Calculated properties

[r²SCAN] Cs2NpO2(SO4)2 (P2_1/c, #14): distance to the next valence band of its spin = 0.00 eV, distance to the valence top of the other spin = 0.62 eV
[r²SCAN] TaNb6Ga (Pm-3, #200): unscreened plasma energy of free electrons = 3.05 eV, lowest plasmon = 20.54 eV, plasmonic quality −ε1/ε2 at 633 nm = 0.18, sunlight absorbed by an opaque piece = 33 %, daylight through a 10 nm film = 16 %, mean interband ε2 from 800 to 2500 nm = 78